First-principles data

Mg at the fcc Al Σ5 (210)[001] symmetric tilt GB, solute on the Al site 2.9 Å away from the interface plane, boundary area of 0.89 nm² per solute atom by DFT-r2SCAN (remark: this method missed its lab check) -> segregation energy relative to a substitutional site in bulk Al (negative = favorable segregation) -0.05 eV